{"formula": "Li₃In₁₇N₁₈", "sg": "Pm", "case": "Cuᵢ", "xc": "r²SCAN", "remark": "may include the filling of a band", "binding energy E_b of one inserted Cu atom [eV]": -0.81}